CrMoO4 (space group R3m), 1 + 1 superlattice | DFT-LDA (remark: doubtful: it includes the strain energy of another functional's geometry) | ΔHf -2.13 eV atom⁻¹
HfZrTi2Ir2 (space group Pmma), periodic 2/2 multilayer | r2SCAN meta-GGA | D_calc 11.97 g/cm^3 | average distance from each atom to its closest neighbor 2.721 angstrom | lattice parameter along the a axis 5.341 angstrom | b 5.490 angstrom | c lattice constant 7.095 angstrom | average distance d_avg from Zr to the 16 nearest atoms 3.139 angstrom
SrCaF4 (space group P4/nmm), 4 + 4 superlattice | HSE06 hybrid DFT | cell volume per atom 15.0 Å3/atom
MgIrRuCoC (space group Pmm2), periodic 4/4 multilayer | r2SCAN meta-GGA | cell volume per atom 12.3 Å3/atom
Sc6SiGeS4 (space group Pmmm), periodic 1/1 multilayer | HSE12+SOC | cell volume per atom 18.6 Å3/atom
Ti4GaCuZn6 (space group P2/c), 2 + 2 superlattice | PET-OMat-S (machine-learned potential) | cell volume per atom 15.1 Å3/atom
NbPd2 (space group Immm) | MS-PBEl | D(E) averaged from about 0.4 eV below to about 0.4 eV above EF 0.619 states/eV per atom
SrCaMg4In2O2 (space group P4/mmm), periodic 2/2 multilayer | r2SCAN meta-GGA | cell volume per atom 19.6 Å3/atom
Hf4PdCu (space group Cmmm) | vdW-DF-C09 | D(E) averaged from about 0.4 eV below to about 0.4 eV above EF 0.621 states/eV per atom
Cu2C2N2SeS (space group Pm), 3 + 3 superlattice | revTPSS | CBM effective mass 0.48 mₑ
MoNi3Cu2Pd2 (space group Pm), 2 + 2 superlattice | r2SCAN+rVV10 | calculated E_gap 0.00 eV
Sr2MnZnO2Se2 (space group P3m1) | r2SCAN meta-GGA | magnetization M 0.62 Bohr magnetons per atom
TaMn2B (space group Cmcm) | r2SCAN meta-GGA (remark: doubtful: it includes the strain energy of another functional's geometry) | ΔHf -0.28 eV atom⁻¹
Zr2WAu (space group P4/mmm) | DFT (PBEsol) | cell volume per atom 18.8 Å3/atom
BaSrCaSnO (space group Pmm2), periodic 2/2 multilayer | r2SCAN meta-GGA | average distance d_avg from Ca to the 2 nearest atoms 2.489 angstrom
TaPdPtNi (space group P4/mmm), 2 + 2 superlattice | DFT (PBEsol) | calculated E_gap 0.00 eV